We ran PBEsol on the band of the O-H stretch of hydrogen-bonded OH bonded to Ge (the higher in wavenumber of 2 such; one mode per cell) at the reacting site after the step Ge-O-H* + Hf(NMe2)4 → Ge-O-Hf(NMe2)3* + HNMe2 (earlier: GeCl4 binds at O-H and loses Cl as HCl, then H2O replaces the grafted group's Cl with OH, releasing HCl (three times)) on α-cristobalite SiO2(101) slab bearing 4.9 single silanols (≡Si-OH) per square nanometer of surface (in-plane cell area of 1.6 nm²) (remark: not checked against measurements; the product may have lower forms) and found that its infrared intensity (per cell, field normal to the surface) is 9.0 km/mol.
We ran r2SCAN on a Zn atom (with a share of the trapped electrons; neighbours O at 1.96, 2.01 and 2.10 Å; nearest metal In at 2.75 Å; 1.94 Å from the defect) at an O vacancy with one H 4.3 Å away (charge -1; as H on metal; the missing O was bonded to 2 In and 2 Zn; the metals nearest to the vacant site are In at 1.7 Å, Zn at 1.9 Å, Zn at 2.0 Å, Zn at 2.6 Å and Zn at 3.3 Å) in amorphous indium gallium zinc oxide with an atomic ratio of In:Ga:Zn = 1:1:2 (remark: not checked against measurements; a learned potential made the glass; it may ionize in a larger cell; metals trap two of the electrons, and in HSE06 such forms are almost never as stable as charge +1; includes a lasting rearrangement of the glass; without the cell's charged background, about 0.2 eV higher per unit of positive charge; with the core hole its sign may differ) and found that its initial-state Zn 1s binding-energy shift (relative to its element's mean in the defect-free film) is 0.66 eV and its initial-state Zn 1s binding-energy shift (relative to the same atom without the defect) is 0.50 eV.
We ran PBE0-D3(BJ)//ωB97X-D3(BJ) on the reactant complex of the gas-phase ligand exchange Mo(CH2CHCH2)Cp(CO)2 + Al(C2H5)3 → Mo(C2H5)Cp(CO)2 + Al(CH2CHCH2)(C2H5)2 (in the singlet electronic state) (remark: not checked against measurements) and found that its enthalpy at 298 K relative to the separated reactants is -33.9 kJ/mol.
When a nearest-neighbor B_Si–H_i pair in 3C-carborundum in F-43m (3C polytype, charge 0, C3v symmetry, atom: the defect's H, with 1 C as neighbours) is calculated with r2SCAN, the single-atom (Einstein) wavenumber (stiffest axis, with all other atoms held) is 2998 cm-1, the single-atom (Einstein) wavenumber (middle axis, with all other atoms held) is 603 cm-1 and the single-atom (Einstein) wavenumber (softest axis, with all other atoms held) is 602 cm-1.
When off-center O on Ru's site in Ru in P63/mmc is calculated with r2SCAN, the relaxation volume (216-site supercell) is 0.3 Å³, the distance from the defect atom to the nearest Ru atom is 1.97 Å and the displacement of the O defect atom from the center of its site is 1.00 Å.
We ran r2SCAN+rVV10//rev-vdW-DF2 on Ti(CH3)Cl3 on Si-terminated C54 TiSi2(111) with 5.9 preadsorbed I atoms per nm² (in-plane cell area 1.36 nm²) (remark: the same calculation in rev-vdW-DF2 missed its lab check on clean surfaces; an adsorbed state may be short-lived; the layer has a lower arrangement that the search missed) and found that its adsorption energy (negative if bound) is -0.46 eV.
When an O atom (bonded to 2 In and 2 Zn; 2.54 Å from the defect) at an O vacancy (charge +2; the missing O was bonded to 2 In and 2 Zn; nearest metals Zn at 1.9 Å, In at 1.9 Å, Zn at 2.0 Å, In at 2.5 Å and Zn at 3.0 Å) in amorphous In-Zn oxide (In:Zn = 1:2) is calculated with r2SCAN (remark: not checked against measurements; a learned potential made the glass; without the cell's charged background, about 0.2 eV higher per unit of positive charge; with the core hole its sign may differ), the initial-state O 1s binding-energy shift (relative to its element's mean in the defect-free film) is 0.52 eV and the initial-state O 1s binding-energy shift (relative to the same atom without the defect) is 0.21 eV.
When a Si atom (bonded to 4 N at 1.70 to 1.87 Å; 3.1 Å from the defect's centre; 2.3 Å into the amorphous Si3N4 from the interface at the Ga face (0001) of GaN) at an N dangling bond (backed by two Si) (charge +1; 3.6 Å into the amorphous Si3N4 from the interface at the Ga face (0001) of GaN) in a stack of Si3N4/GaN system (polar GaN orientations) is calculated with r2SCAN ΔSCF on HSE06 geometries (remark: atoms' shifts narrowly missed their lab check; one small model of the interface; the frozen core made Si's shifts 12% too large in test molecules), the core-level Si 2p binding-energy shift (relative to the same atom without the defect) is 0.38 eV.
We ran r2SCAN+rVV10 on a gain peak (mostly the umbrella of CH3 bonded to Si) in the infrared difference spectrum (after less before, reacting groups only, field normal to the surface, 20 cm-1 line width) of the step SiMe3Cl → SiMe3* + Cl* on adsorbate-free Si(100) with tilted dimers in a p(2×2) arrangement (in-plane cell area of 1.2 nm²) (remark: not checked against measurements; the product may have lower forms) and found that its infrared intensity gained (per cell, as that of one line of the same height) is 5.1 km/mol.
When the reaction Al(CH3)3* → Al(CH3)2* + CH3* on Al-terminated θ-CuAl2(001) precovered with 1.1 iPr-amd per nm² (1.83 nm² cell, iPr-amd: N,N'-diisopropylacetamidinate) is calculated with harmonic transition-state theory on RPBE//rev-vdW-DF2, the log10 of the backward rate constant in s⁻¹ (300 °C, per site at unit coverages) is 5.3 and the log10 of the reaction probability per collision from the gas (300 °C, if the layer doesn't block it) is -11.4.
We ran r2SCAN on a Zn atom (bonded to 4 O; 2.70 Å from the defect) at interstitial H (charge -1; as H on metal; nearest metals In at 1.9 Å, In at 2.0 Å, Zn at 2.7 Å, Ga at 2.9 Å and In at 3.4 Å) in amorphous In-Ga-Zn oxide (In:Ga:Zn = 3:1:1) (remark: not checked against measurements; a learned potential made the glass; usually not the lowest form at this charge; without the cell's charged background, about 0.2 eV higher per unit of positive charge; with the core hole its sign may differ) and found that its initial-state Zn 1s binding-energy shift (relative to its element's mean in the defect-free film) is -0.42 eV and its initial-state Zn 1s binding-energy shift (relative to the same atom without the defect) is 0.06 eV.
When Br at a vacancy trap on the N sublattice of Ti2N (dititanium nitride) in P42/mnm (Br adjacent to 6 Ti) is calculated with r2SCAN, the shortest Br-Ti distance is 2.29 Å and the distance of Br from the nearest ideal N site (a vacated one) is 0.00 Å.
We ran r2SCAN on Al on a Hf site at the (-111) twin boundary of monoclinic HfO2 (Hf-site substitutional, d = 0.6 Å from the boundary plane, q = -1, 1 solute per 1.32 nm² of boundary area) (remark: not checked against measurements; no finite-size charge correction; the two grains differ in potential) and found that its segregation energy from a substitutional site in bulk HfO2 (negative if bound) is 0.00 eV.
We ran r2SCAN+rVV10 on the etch step (*Ge)GeF3 + H2O(g) → *GeH + GeF3(OH)(g) (H2O breaking the last Ge-Ge back bond) on Ge(111), with one H on each top Ge atom (1.25 nm² cell) and found that its change in the cell's outward dipole (at the transition state, from the surface before the step) is 0.37 e Å, its Hirshfeld charge of the reacting O atom (at the transition state) is -0.20 e, its Hirshfeld charge of the reacting H atom (at the transition state) is 0.04 e and its change in the cell's outward dipole (after the step, with any gaseous product gone, from the surface before the step) is 0.60 e Å.
We ran r2SCAN on N on S's site next to Re on Mo's site in 2H-MoS2 in P63/mmc (2H polytype, at the measured lattice, charge 0, Cs symmetry, local vibrational mode: the highest of 4) and found that its isotope shift of the harmonic wavenumber (¹⁵N in place of ¹⁴N at the defect's N) is -17.5 cm-1.
We ran r2SCAN with HSE06 band edges on the Pd_i defect in hexagonal germanium(IV) oxide (dopant-favourable growth limit, μ_Pd − μ_Pd(elemental) = 0 eV) (remark: a lower state may be missing; not checked against measurements) and found that its formation energy with Fermi level at valence band top (charge +1) is -1.00 eV, its formation energy with Fermi level at valence band top (charge 0) is 2.81 eV, its formation energy with Fermi level at valence band top (charge -1) is 7.85 eV, its formation energy with Fermi level at valence band top (charge -2) is 13.09 eV and its formation energy with Fermi level in mid gap is 1.74 eV.
We ran PBEsol on a single Co adatom on Ta(110) covered by one pseudomorphic Ru layer (remark: not checked against measurements; it's partly embedded in the top layer; functionals disagree on its spin; the clean slab's structure differs between functionals; the added element's arrangement is assumed) and found that its barrier for exchange with a surface atom is 0.634 eV.
We ran ωB97X-D3(BJ) on gaseous V(SMe)4 (name: tetrakis(methanethiolato)vanadium) and found that its V-S distance (center to ligand) is 2.190 Å, its smallest S-V-S angle is 109 degrees and its largest S-V-S angle is 110 degrees.
We ran rev-vdW-DF2 on Al(CH3CH(CH2)CH3)3* -> Al(CH3CH(CH2)CH3)2* + CH3CH(CH2)CH3* on Al/Ni-terminated NiAl(110) with 1.8×10¹⁴ PF3 cm⁻² preadsorbed (in-plane cell area 1.64 nm²) (remark: this method missed its lab check on clean surfaces' barriers; an adsorbed state may be short-lived; the saddle has no imaginary mode on a rigid slab) and found that its activation barrier from the adsorbed reactant is 0.23 eV.
We ran PBEsol on rescaled r2SCAN geometries on an unsupported 2.33-nm-thick nanosheet with (110) faces, made of OsAl in Pm-3m (11-layer slab at 300 K, current in the [001] direction) (remark: not checked against measurements) and found that its ballistic conductance per width (Fermi level shifted by -0.2 eV) is 35.3 G₀/nm, its ballistic conductance per width (Fermi level shifted by -0.1 eV) is 35.2 G₀/nm, its ballistic conductance per width (Fermi level shifted by +0.1 eV) is 33.5 G₀/nm and its ballistic conductance per width (Fermi level shifted by +0.2 eV) is 30.4 G₀/nm.
We ran r2SCAN-D4/SMD//B3LYP-D4 on the aqueous cleavage of the Ge-O bond of GeH2(GeH3)-OH (a cluster model of germanium) by F⁻ (3 further explicit waters, etchant at 1 mol/L, associative path) (remark: this method missed its lab check) and found that its Gibbs energy of the product complex relative to the separated reactants (25 °C) is 78.5 kJ/mol.
We ran r2SCAN on Na on Ga's site in wurtzite GaN in P63mc (charge -1, Cs but nearly C3v symmetry, atom: the defect's Na, with 4 N as neighbours) (remark: a nearby empty level may soften the modes too much) and found that its on-site force constant (stiffest axis, with all other atoms held) is 8.64 eV/Å², its on-site force constant (middle axis, with all other atoms held) is 7.99 eV/Å² and its on-site force constant (softest axis, with all other atoms held) is 7.21 eV/Å².
When the reaction Si-H + HBr → Si-Br + H2 of one molecule with one Si-H bond in hydrogenated amorphous silicon-carbon alloy (a-SiC:H) with 42 at.% H (model composition Si40C44H60) (r(Si–H) = 1.5 Å, one bond selected for low ETS, attacked Si CN = 1 (H) + 3 (C), leaving H CN = 1 (Si)) is calculated with r2SCAN+rVV10 (remark: this method missed its lab check on reaction energies; the glass is a bond-switching model), the free energy of reaction (each gas at 1 bar, with the by-product removed to the gas, 25 °C) is -0.56 eV, the free energy of reaction (each gas at 1 bar, with the by-product removed to the gas, 400 °C) is -0.47 eV and the free energy of reaction (each gas at 1 bar, with the by-product removed to the gas, 900 °C) is -0.37 eV.
We ran PBEsol on the Re_3 cluster on a 1T-PtSe2 monolayer (before reaction with the surface) (remark: the same calculation in r2SCAN+rVV10 missed its lab check; rests on an intact structure that is metastable against reacting with the surface; the flat form isn't level) and found that its energy of the heaped or upright form less the flat-lying form is -0.96 eV.